[DFT-r2SCAN] MgZnTiO4 (P4122): mean atomic volume = 10.6 Å³/atom